First-principles data

harmonic transition-state theory on RPBE//rev-vdW-DF2 predicts that N2O(ads) → N2(ads) + O(ads) on Ir(111) at a PF3 precoverage of 2.9 nm⁻² (1.03 nm² surface supercell) (remark: the reactant is unbound in this method, so this means little) has a log10 of the rate constant of the forward reaction in s⁻¹ at 200 °C of 11.3, a log10 of the rate constant of the forward reaction in s⁻¹ at 300 °C of 11.6 and a log10 of the rate constant of the forward reaction in s⁻¹ at 400 °C of 11.8. harmonic transition-state theory on optB88-vdW//rev-vdW-DF2 gives the reaction Rh(C2H4)2(acac)* → Rh(C2H4)2* + acac* on Rh(211) precovered with 7.3 CO per nm² (1.78 nm² cell, acac: acetylacetonate) (remark: the same calculation in rev-vdW-DF2 missed its lab check on clean surfaces' barriers; the barrier may be far too high, as the path may not begin at the reactant's lowest pose; a lower path may have been missed; may be too fast, as any rise to the separated fragments isn't counted) a log10 of the rate constant of the forward reaction in s⁻¹ at 200 °C of 3.9, a log10 of the rate constant of the forward reaction in s⁻¹ at 300 °C of 5.5, a log10 of the rate constant of the forward reaction in s⁻¹ at 400 °C of 6.7 and a log10(reaction probability per collision from the gas) at 300 °C, site blocking by the layer ignored of 0.0. harmonic transition-state theory on optB88-vdW//rev-vdW-DF2 gives the reaction MoBr* → Mo* + Br* on Mo(111) (remark: the same calculation in rev-vdW-DF2 missed its lab check on barriers; only an estimate, as no saddle converged) a log10 of the rate constant of the forward reaction in s⁻¹ at 200 °C of 9.3, a log10 of the rate constant of the forward reaction in s⁻¹ at 300 °C of 9.9, a log10 of the rate constant of the forward reaction in s⁻¹ at 400 °C of 10.3 and a 300 °C reverse rate constant per site at unit coverages, log10(k/s⁻¹) of 9.8. harmonic transition-state theory on RPBE//rev-vdW-DF2 gives the elementary step RuCl2(CO)3* + B* ⟶ RuCl(CO)3* + BCl* on B-precovered Ru(0001) at 23.9 B per nm² (1.59 nm² surface supercell) (remark: an adsorbed state may be short-lived; the barrier may be too high, as the path starts above the reactants' lowest state; the surface itself rearranges; the layer rearranges into a higher form than its reference, and a lower one may exist; the search may have missed a lower arrangement of the layer; may be too fast, as any rise to the separated fragments isn't counted) a log10(k_f/s⁻¹) at 200 °C, per site at unit coverages of -11.3, a log10(k_f/s⁻¹) at 300 °C, per site at unit coverages of -7.0 and a log10(k_f/s⁻¹) at 400 °C, per site at unit coverages of -4.0.